{"formula": "Ti2GeC MAX phase", "sg": "P63/mmc", "xc": "r²SCAN+rVV10", "polycrystalline shear modulus G [GPa]": 117, "aggregate Young's modulus [GPa]": 285, "polycrystalline Poisson's ratio ν": 0.221, "c11 [GPa]": 311, "c12 [GPa]": 84.1, "c13 [GPa]": 106}